Simulation summary

Calculations on In-site Al (site 2 of 2) in In₃GaAs₂Sb₂ (space group C2) (1 of 12 replaced) with DFT-HSE06 yield a calculated widest gap near the Fermi level of 0.529 eV and a calculated gap between filled and empty levels of 0.529 eV.

With DFT (LDA), we obtain for Ca₂RuH₆ (space group Fm3̄m) a calculated widest gap near the Fermi level of 2.303 eV and a calculated gap between filled and empty levels of 2.303 eV.

With r2SCAN+rVV10, we obtain for Fe-site Ti in monoclinic FeAsO₄ (1 of 8 replaced) (remark: not the ground state) a calculated widest gap near the Fermi level of 1.727 eV and a calculated gap between filled and empty levels of 0.000 eV.

Calculations on a neutral vacancy on the S sublattice in LiAgAl₂S₄ (space group I4̄2m) (40-atom supercell) with DFT-PBEsol yield a calculated widest gap near the Fermi level of 1.712 eV and a calculated gap between filled and empty levels of 1.712 eV.

Calculations on O-site P (site 2 of 4) in Ga₂GeO₅ (space group Pnnm) (1 of 20 replaced) with DFT-HSE06 yield a calculated widest gap near the Fermi level of 2.143 eV, a calculated gap between filled and empty levels of 2.143 eV, a net spin moment of the cell of 1 μB and a largest spin moment on one atom of 0.424 μB.

With PBE0-1/3, we obtain for MgCd3S2Se2 (space group R3m) a calculated widest gap near the Fermi level of 3.037 eV and a calculated gap between filled and empty levels of 3.037 eV.

With DFT-r2SCAN, we obtain for a neutral Mg vacancy in MgY2SiO6 (space group R-3) (40-atom cell) a calculated widest gap near the Fermi level of 5.685 eV and a calculated gap between filled and empty levels of 0.000 eV.

Calculations on GaAlB₂N₄ (space group P3m1) with DFT-PBEsol yield a calculated widest gap near the Fermi level of 2.841 eV and a calculated gap between filled and empty levels of 2.841 eV.